Calculated properties

| crystal | space group | case | theory | remark | result |
|---|---|---|---|---|---|
| amorphous 1:3:6 indium-gallium-zinc oxide | - | O atom (neighbours Zn at 1.91 Å (which has 3 O), Zn at 1.96 Å (5 O), In at 2.08 Å (4 O); 2.77 Å from the defect) at an O vacancy (charge 0; the missing O was bonded to 1 In, 1 Ga and 2 Zn; nearest metals Ga at 1.7 Å, Zn at 1.7 Å, Zn at 1.9 Å, In at 2.8 Å and Ga at 3.5 Å) | r2SCAN meta-GGA | not checked against measurements; a learned potential made the glass; with the core hole its sign may differ | O 1s binding energy shift without final-state effects, relative to the O average in the defect-free film -0.42 eV; O 1s BE shift (initial state only, same atom, defective minus pristine) 0.26 eV |
| H2O + SiH(GeH3)3 reaction yielding SiH(OH)(GeH3)2 + GeH4 in water | - | 1 mol dm⁻³ in pure water, undissociated forms, no explicit solvent | r2SCAN-D4/SMD//B3LYP-D4 | checked against only a few measurements | reaction Gibbs energy ΔrG at 25 °C -45.8 kJ/mol |
| two-atom system of uncharged Li and V in free space | - | lowest electronic state identified | scalar-relativistic r2SCAN | - | ε_HOMO(R = 0.07 Å) -3.21 eV; ε_HOMO(R = 0.1 Å) -3.34 eV; ε_HOMO(R = 0.125 Å) -3.99 eV; ε_HOMO(R = 0.15 Å) -3.38 eV; ε_HOMO(R = 0.2 Å) -2.77 eV; ε_HOMO(R = 0.25 Å) -2.57 eV |
| Mg/O co-substituted wurtzite Al0.75Sc0.25N (2.08% of cation sites Mg, 2.08% of anion sites O) | - | fully relaxed, single Al35Sc12MgN47O SQS | r2SCAN+rVV10 | - | mean Z* of Al normal to the c axis 2.61 e; average Born effective charge of Al, ∥ c 2.72 e; mean Z* of Sc normal to the c axis 3.01 e; average Born effective charge of Sc, ∥ c 3.24 e; mean Z* of Mg normal to the c axis 1.91 e; average Born effective charge of Mg, ∥ c 1.98 e |
| CO-precovered Mo(110) (12.5 CO per nm²) with adsorbed NH3 | - | in-plane cell area 1.12 nm² | r2SCAN+rVV10//rev-vdW-DF2 | the same calculation in rev-vdW-DF2 missed its lab check on clean surfaces | adsorption energy E_ads (negative = bound) -1.40 eV; change in adsorption energy relative to the clean surface (positive = weaker binding) -0.19 eV |
| two-atom system of uncharged Y and W in free space | - | lowest-lying state found, unrestricted orbitals | scalar-relativistic r2SCAN | - | net number of unpaired electrons at 0.8 Å 1; net number of unpaired electrons at 0.9 Å 1; net number of unpaired electrons at 1 Å 1; net number of unpaired electrons at 1.1 Å 1; net number of unpaired electrons at 1.2 Å 1; net number of unpaired electrons at 1.3 Å 1 |
| two-atom system of uncharged Ba and Lu in free space | - | lowest-energy state found, with respect to the isolated atoms | scalar-relativistic LDA | not checked against measurements | pair potential V(r) at r = 0.9 Å 461.4 eV; pair potential V(r) at r = 1 Å 294.8 eV; pair potential V(r) at r = 1.1 Å 191.8 eV; pair potential V(r) at r = 1.2 Å 127.3 eV; pair potential V(r) at r = 1.3 Å 85.78 eV; pair potential V(r) at r = 1.4 Å 57.80 eV |
| the gas-phase reaction [In(vinyl)Cl2]2 → 2 In(vinyl)Cl2 | - | - | a collision-limit estimate on ωB97M-V//PBE0-D3(BJ) | not checked against measurements | log10(k∞,max/s⁻¹) at 200 °C 5.0; log10(k∞,max/s⁻¹) at 300 °C 7.4; log10(k∞,max/s⁻¹) at 400 °C 9.2 |
| Si | Fd-3m | interstitial Si at the Lomer edge dislocation, Burgers vector 1/2⟨110⟩, line along ⟨110⟩, glide plane (001), core structure: 5/7 ring, one defect per 15.4 Å of line | r2SCAN meta-GGA | the crystal between the cell's cores is strongly sheared | distance r from the core center, most stable site, charge state 0 1.3 Å; Voronoi excess volume, before segregation, of its most favourable core site at charge 0 9.0 % |
| the gas-phase dissociative electron attachment e⁻ + Mo(EtCp)2H2 → Mo(EtCp)H2 + EtCp⁻ | - | - | r2SCAN-D4//ωB97X-D3(BJ) | not checked against measurements | thermodynamic energy threshold E_thr at 0 K 3.15 eV |
| monoclinic Ga2O3 | - | oxygen-site carbon, at the O site with 3 Ga neighbors (average distance 1.87 Å), spin moment 0 μB in the +2 charge state and 1 μB in the +1 charge state, with the +2 charge state in a metastable structure | HSE06 + one-dimensional multiphonon theory | one charge is never the lowest (negative U); a lower electronic state was found; from an extrapolated curve; other routes probably dominate; depends on where the coupling is taken; such values missed their lab check badly, and real capture can be far faster | electron-capture cross section of the +2 charge state at 300 K, direct multiphonon process 1.9e-16 cm²; electron-capture cross section of the +2 charge state at 150 K, direct multiphonon process 7e-17 cm²; electron-capture cross section of the +2 charge state at 450 K, direct multiphonon process 4.5e-16 cm²; electron capture coefficient Cn at 300 K by direct multiphonon capture, initial charge state +2 4.3e-09 cm³/s; activation energy of the electron capture cross-section near 300 K, charge state +2 0.05 eV |
| adsorbed HN(CH3)2 on Al/Co-terminated CoAl(110) | - | - | rev-vdW-DF2 | - | ΔZPE_ads 0.07 eV; sum of net atomic Bader charges over the adsorbate 0.05 e; adsorbate-induced work function change, one adsorbate per 0.91 nm² -1.07 eV; highest-frequency harmonic mode of the adsorbate 3307 cm^-1 |
| gaseous CoCl2(py) | - | name: dichloro(pyridine)cobalt | ωB97X-D3(BJ) | - | energy of zero-point vibrations 2.566 eV |
| atomic N adsorbed on α-quartz SiO2(0001) with 9.7 geminal silanols per nm² | - | coverage 0.70 per nm² | r2SCAN+rVV10 | this method missed its lab check; at best metastable, as a reacted form is lower in r2SCAN+rVV10 | adsorption energy (negative if bound) -0.12 eV; energy of adsorption from half an isolated N2 molecule 4.67 eV |
| polar orthorhombic (Pca21) HfO2 with Al on 12.5% of the cation sites and Nb on 12.5% of the cation sites | - | cell relaxed to zero stress, single Hf24Al4Nb4O64 SQS, all units switched together via the tetragonal structure | DFT (PBEsol) | not checked against measurements; the tetragonal structure is distorted | ferroelectric switching energy barrier 27.7 meV per formula unit; ΔE(reversed − initial), same dopant site occupancy -8.5 meV per formula unit; spontaneous polarization Ps (half the switched charge along c) 37.7 μC cm⁻² |
| Al5W | P6_322 | interstitial tungsten | r2SCAN + transition-state theory with r2SCAN vibrations | this method missed its lab check on diffusion in compounds; its lowest form is W on Al's site plus Al interstitial; a lower path may exist; may depend on the cell's size | base-10 logarithm of the point-defect diffusivity (cm²/s) at 300 °C for migration within the basal plane -12.6 |